Simulation summary

tetragonal Cu2BeSnS4 (copper beryllium tin sulfide) [I-42m], Al replacing Sn / HSE06 hybrid DFT / trap level E_t − E_v (0/-1): 0.08 eV / trap depth E_c − E_t (0/-1): 1.07 eV
orthorhombic Sr-Au-Ga-Sn compound SrAuGa2Sn [Imm2] / r2SCAN meta-GGA / Au-site V_zz: -11.9 ×10²¹ V/m² / asymmetry parameter of the electric field gradient at Au: 0.64
CeClF2 [Cmcm] / r2SCAN+U shifted to the HSE06 gap / RI at 589 nm (along a): 1.68 / refractive index for 589 nm light polarised parallel to the b-axis: 1.71 / n_c(589 nm): 1.63
akimotoite (MgSiO3) [R-3], Ni on Mg's site, in the growth that favours it most / r2SCAN with HSE06 band edges / E_form (E_F at midgap): 0.01 eV